Simulation summary

PW91 predicts that niobium phosphide (I41md) (remark: doubtful: it includes the strain energy of another functional's geometry) has an E_form of -1.04 eV/atom.
optB88-vdW predicts that SrPd2Ge2 (I4/mmm) has a mean density of states in a window of roughly ±0.2 eV centred on EF of 0.554 states/eV per atom.